First-principles data

DFT (r2SCAN) gives Sr3Ag2Ge4 (C2/m) an elastic tensor component C$_{46}$ of -5.3 GPa.